Crystal; Symmetry; Case; Method; Remark; Result
RuO4; C2/c; at 3 GPa; TASK; -; effective mass of electrons 2.55 mₑ
HgSnSeTe; Amm2, No. 38; -; r²SCAN+rVV10; -; volume 28.4 Å³ per atom
calcium titanium sulfide; Pm-3m, No. 221; -; SevenNet-l3i5 (machine-learned potential); without LO-TO splitting; highest-frequency Γ mode without LO–TO splitting 350 cm^-1
HfZr2VTe8; P2/m, No. 10; -; DFT (LDA); doubtful: it includes the strain energy of another functional's geometry; enthalpy of formation -0.70 eV/atom
V3Se4; P-1; +2.25% uniaxial strain along [100], other dimensions held; DFT-r2SCAN; -; magnetic moment 0.00 μB per atom
O; I4/mmm; at 6 GPa; vdW-DF2; -; "density of states N(E) averaged over approximately E_F ± 0.2 eV 0.428 states/eV per atom; average electron speed at the Fermi level 5.084 10⁵ m/s"
post-perovskite diiron trioxide; -; (010) plane strained biaxially by +2.4%, remaining dimensions unchanged; DFT-PBEsol; doubtful; "E_strain 15.30 meV per atom; average in-plane stress (σ_xx + σ_yy)/2 (tensile > 0) 11.25 GPa"
BeHgZn3Te5; Imm2, No. 44; -; DFT-PBEsol; -; bulk elastic modulus 50 GPa
C24H15F6O8SbS8; P-1; -; rVV10; without LO-TO splitting; highest-frequency Γ mode without LO–TO splitting 3462 cm^-1
TiAl3Cu12; Fmm2, No. 42; uniaxial strain ε = +0.5% along [100]; PET-OMAD-S (machine-learned potential); -; "E_strain 0.182 meV per atom; uniaxial stress σ (positive in tension) 0.984 GPa"
C6H6INO; P21, No. 4; under 1 GPa; RS-DDH; -; calculated minimum vertical band gap 5.703 eV
Mg6SeS2Te3; P31m, No. 157; -; DFT-r2SCAN; doubtful; directional harmonic mean hole mass ⟨1/m_h*⟩⁻¹ 0.515 mₑ